We ran DFT-LDA on CdPbS₂ in R3m and found that its formation enthalpy is -0.5 eV atom⁻¹.
When YTeCl in P6₃mc is calculated with PBE+D3(BJ), the CBM effective mass is 0.57 m₀.
We ran PET-MAD-S 1.6+D3(BJ) (machine-learned potential) on ordered In₀.₅Ga₀.₅Se₀.₇₅Te₀.₂₅ in P3m1 ((0001) in-plane biaxial strain of -2.4%) and found that its E(ε) − E(0) is 9.943 meV per atom and its direction-averaged in-plane stress σip (positive for tension) is -2.439 GPa.
We ran r²SCAN on ZnFe₂Rb₃F₉ in P6₃/mmc and found that its maximum local spin moment is 3.670 Bohr magnetons.
When ordered Ta₀.₂Nb₀.₈C in R3̄m is calculated with PET-OMat-S (machine-learned potential), the atomic volume is 11 Å³/atom.
When a sheet of ordered Hf₀.₇₅Zr₀.₂₅SeTe (biaxial in-plane strain ε = +3%) is calculated with HSE, the calculated band gap is 0.7 eV.
In the lab, GeTe (R3m) at ambient pressure shows an optical gap of 0.8 eV (crystalline, approximate absorption edge, probably Burstein-shifted above the true gap). When α-GeTe (at 3 GPa) is calculated with PBEsol0 (remark: doubtful: the k-points may have missed a band edge, or a crossing of bands), the calculated band gap is 1.1 eV.
We ran PET-MAD-S 1.6 (machine-learned potential) on ordered Mg₀.₂₅Zn₀.₇₅O in P3m1 ([0001] axis strained uniaxially by -3%) and found that its atomic volume is 12 Å³/atom.